a single Pt adatom on 3% biaxially tensile-strained Cu(100) was studied in r²SCAN+rVV10, where its energy change on exchange with a surface atom equals -0.510 eV.